First-principles data

* polar Pca2₁ Hf₀.₅Zr₀.₅O₂ containing Tm on 12.5% of cation sites together with compensating O-site vacancies on 3.12% of O sites, fully relaxed (zero stress), one Hf₁₄Zr₁₄Tm₄O₆₂ SQS realization, single ferroelectric domain, Voigt axes 1 ∥ long lattice vector and 3 ∥ P counted from fluorite: DFT-LDA (remark: not checked against measurements; functionals disagree widely) 33 component of the piezoelectric stress tensor e -0.74 C m⁻²
* the aqueous equilibrium [TiO(C6H4O2)(OH)2]²⁻ + C6H6O2 ⇌ [Ti(C6H4O2)2(OH)2]²⁻ + H2O, ligand, in any protonation state: catecholate: ωB97M-V/SMD//B3LYP-D4 with 12 explicit outer waters (remark: not checked against measurements, and ωB97M-V/SMD's mean absolute error on binding constants is 2.5 log units) logarithm of the equilibrium constant (log_10 K) at 25 °C 10.8, ΔrG° at 25 °C -61.6 kJ/mol
* As dangling bond (backed by one Al, one Ga and one In) near the interface of Al₂O₃ on As-terminated In₀.₅Ga₀.₅As(001), 1.1 Å into the In0.5Ga0.5As from interface 1, the upper As-terminated (001) face of In0.5Ga0.5As against Al2O3, total charge 0, reaction: As-H + H2O → As-OH + H2: HSE (remark: one path at one site in one model; an end point may not be fully relaxed; may include a change elsewhere in the stack; the path dips below its end; not checked against measurements) energy of reaction (final minus initial state) 1.21 eV
* 2H-MoSe2 in P63/mmc, I on Se's site: r²SCAN+rVV10 with HSE06 band edges (remark: not converged with the cell's size; this method missed its lab check on levels) ZPL position for hole capture by a center of charge 0 1.06 eV, dFC (hole capture, initial charge state 0) 0.05 eV, free-to-bound emission linewidth at room temperature (hole capture in charge state 0) 0.12 eV
* amorphous HfO2 with 6.7 OH per nm², Ti atom (bonded to 4 I, and to 2 O of the surface) of intact adsorbed TiI4, coverage 0.84 per nm²: r²SCAN ΔSCF on r²SCAN+rVV10 geometries (remark: its lab check passed, but had no case like this; one small patch, and a learned potential made the glass; its calibration, in a metal, may not carry over; less sure, as electrons probably drifted into a level that the hole pulls down; less sure for a transition metal in a compound) Ti 2p3/2 binding energy (referenced to the vacuum level of the adsorbate-free surface, calibrated to one measured line) 461.79 eV
* a free-standing (210) film of 8 cation layers cut from antipolar orthorhombic (Pbca) Hf0.5Zr0.5O2, indexed on a 10.0 × 5.2 × 5.1 Å cell, Hf and Zr in alternate planes, with 3 H2O taken up on each face per 73 Å² cell: r²SCAN on r²SCAN+rVV10 geometries (remark: the same calculation in r2SCAN+rVV10 missed its lab check) surface energy σ (mean of both faces, relative to the crystal and free H2O at 0 K) 0.49 J m⁻², average adsorption energy E_ads per H₂O molecule, referenced to the clean slab (negative if favourable) -1.872 eV
* SiH₃SiHSiH₃/CoSi₂(111) (Si termination, CO precoverage 3.6 nm⁻²), slab cell with a surface area of 1.12 nm²: optB88-vdW//rev-vdW-DF2 (remark: the same calculation in rev-vdW-DF2 missed its lab check on clean surfaces; an adsorbed state may be short-lived) formation energy referenced to gas-phase SiH₄ and H₂ -0.77 eV
* HF + In(OH)₂(OInCl₂(H₂O))(H₂O) → InFCl₂(H₂O) + In(OH)₃(H₂O) in aqueous solution, in pure water, 1 M undissociated molecules, continuum solvation only: ωB97M-V/SMD//B3LYP-D4 (remark: checked against only a few measurements; the continuum hydrates HF too weakly) free energy of reaction ΔGr (T = 25 °C) 5.3 kJ/mol, Eel(products) − Eel(reactants) 27.3 kJ/mol
* Ta(110) with 7.3×10¹⁴ F/cm² on its terrace, etch step *TaO + *F → TaOF(g) (the Ta is an adatom, and takes F from the terrace), 1.23 nm² slab cell: r²SCAN+rVV10 (remark: not checked against measurements) reaction energy including product desorption 5.55 eV, reaction energy with the products still adsorbed 0.16 eV, desorption energy of the volatile product 5.39 eV, energy of reaction forming the adsorbed product, lowest-energy structure found -0.06 eV, desorption energy of the gaseous product from its lowest adsorbed form found 5.61 eV
* rhombohedral Bi₂Te₃, point defect Nᵢ: r²SCAN+rVV10 (remark: the spin is unsure; a lower state may be missing) number of unpaired spins in charge state 0 1, number of unpaired spins in charge state -1 0.0, m_loc(N), q = 0, PAW-sphere projection 0.10 Bohr magnetons
* monoclinic ZrO2 in P21/c, Ge on Zr's site next to Si on Zr's site, charge -2, C1 symmetry: r²SCAN (remark: the structure may be metastable in r2SCAN) mean Si–O distance (defect Si to 4 O neighbours) 1.648 Å, net spin magnetic moment 0 Bohr magnetons
* Zn in place of one Ti atom 0.6 Å below the Si/Ti-terminated C54-TiSi2(131) surface, axes a < b < c: rev-vdW-DF2 (remark: this method missed its lab check on pure metals) substitution energy of Zn for Ti relative to bulk Zn and bulk Ti 2.25 eV, E_segr from a like site at 4.6 Å depth to this site (negative if exothermic) -0.87 eV